With MS-B86bl, we obtain for a $\mathrm{P_{S}}$ center (site 4 of 7) in Hf$_3$S$_7$TeZr [P3m1] (substitution level 1/28) (remark: doubtful: it includes the strain energy of another functional's geometry) a ΔE$_{sub}$ of 2.68 eV.
Calculations on a $\mathrm{Cl_{S}}$ center in CsSSnTe$_2$ [P$\bar{1}$] (substitution level 1/6) with DFT (PBEsol) yield a ΔE$_{sub}$ of -0.58 eV.
Calculations on a $\mathrm{N_{S}}$ center (site 1 of 3) in MoS$_3$Se$_7$Ta$_4$ [Cm] (substitution level 1/9) with r2SCAN+D3(BJ) yield a ΔE$_{sub}$ of 1.63 eV.
With DFT (PBEsol), we obtain for Y substituting for W (6-fold site) in La2W2O9 [P-1] (1 in 4) a ΔE$_{sub}$ of 4.36 eV.
Calculations on a $\mathrm{Se_{S}}$ center (next to 1 Sb) in a sheet of S$_2$Sb (substitution level 1/20) with DFT (PBEsol) yield a ΔE$_{sub}$ of 0.14 eV.
With hybrid DFT (HSE06), we obtain for Sc substituting for Sn in Cu2ZnSnS4 [I-42m] (1 in 5) (remark: doubtful: a missing or small moment may come from starting with too little spin, or none) a ΔE$_{sub}$ of -2.59 eV.
With r2SCAN-L, we obtain for Sn substituting for Al in YAlGeO5 [Pbam] (1 in 4) (remark: doubtful: it includes the strain energy of another functional's geometry) a ΔE$_{sub}$ of 6.93 eV.
Calculations on a $\mathrm{Al_{Cd}}$ center (next to 4 Te) in Cd$_4$SeTe$_4$Zn [I$\bar{4}$m2] (substitution level 1/20) with DFT (PBEsol) (remark: doubtful) yield a ΔE$_{sub}$ of 0.66 eV.
Calculations on Pb substituting for In in Sr5InGe2 [Fmmm] (1 in 4) with DFT (r2SCAN) yield a ΔE$_{sub}$ of -0.93 eV.
With TM, we obtain for a $\mathrm{Mn_{Fe}}$ center in AlB$_2$Fe$_2$ MAB phase (substitution level 1/10) (remark: doubtful: it includes the strain energy of another functional's geometry) a ΔE$_{sub}$ of -0.13 eV.
Calculations on a $\mathrm{Au_{Pt}}$ center (site 3 of 4) in HfPt$_9$Zn$_2$ [P4/mmm] (substitution level 1/18) with hybrid DFT (HSE06) yield a ΔE$_{sub}$ of 0.36 eV.
With hybrid DFT (HSE06), we obtain for Ca substituting for Sn in Cu3Sn [P63/mmc] (1 in 6) (remark: doubtful: it includes the strain energy of another functional's geometry) a ΔE$_{sub}$ of 0.45 eV.
With DFT (r2SCAN), we obtain for I substituting for Se (site 1 of 2) in BeCdSe2 [Pna21] (1 in 16) (remark: doubtful: a missing or small moment may come from starting with too little spin, or none) a ΔE$_{sub}$ of 2.40 eV.
With SG4, we obtain for a $\mathrm{Cd_{Pd}}$ center (site 2 of 3) in Mg$_2$Pd$_3$Sn$_2$ [R3m] (substitution level 1/12) (remark: doubtful: it includes the strain energy of another functional's geometry) a ΔE$_{sub}$ of 1.86 eV.
With r2SCAN+D3(BJ)-ATM, we obtain for a $\mathrm{Nb_{Cu}}$ center (site 1 of 2) in kesterite-type Cu$_2$Se$_4$SnZn (substitution level 1/10) a ΔE$_{sub}$ of 1.36 eV.
With PET-OMat-S (machine-learned potential), we obtain for a $\mathrm{Pb_{Sn}}$ center (site 3 of 3) in Ag$_3$AlCa$_2$Sn$_4$ [C222] (substitution level 1/12) a ΔE$_{sub}$ of 0.57 eV.
Calculations on Al substituting for Cr in Hf2CrN3 [P-3m1] (1 in 8) with DFT (PBEsol) yield a ΔE$_{sub}$ of -0.89 eV.
With SevenNet-l3i5 (machine-learned potential), we obtain for a $\mathrm{Ti_{Hf}}$ center (next to 4 C and 1 N) in C$_4$Hf$_8$N$_3$ [C2/m] (substitution level 1/16) a ΔE$_{sub}$ of 0.07 eV.
With SevenNet-0 (machine-learned potential), we obtain for a $\mathrm{Nb_{W}}$ center in Co$_7$Mo$_5$W [R3m] (substitution level 1/4) a ΔE$_{sub}$ of -0.11 eV.
With DFT (r2SCAN), we obtain for Au substituting for Ni (next to 3 Sb) in La2Ni2SbP [P-6m2] (1 in 8) a ΔE$_{sub}$ of 0.09 eV.
Calculations on Bi substituting for S in LaCu3S3 [R-3] (1 in 12) with hybrid DFT (HSE06) yield a ΔE$_{sub}$ of 3.41 eV.
Calculations on a $\mathrm{Bi_{Ge}}$ center (site 3 of 6) in CGe$_3$Si$_3$Sn [Pm] (substitution level 1/12) with BEEF-vdW (remark: doubtful: it includes the strain energy of another functional's geometry) yield a ΔE$_{sub}$ of 1.47 eV.
With DFT (r2SCAN), we obtain for Al substituting for Sn in MgTl2SnTe4 [I-42m] (1 in 4) a ΔE$_{sub}$ of -0.17 eV.
With MS1, we obtain for P substituting for As (site 6 of 6) in In5GaAs6 [P3m1] (1 in 18) (remark: doubtful: it includes the strain energy of another functional's geometry) a ΔE$_{sub}$ of 0.06 eV.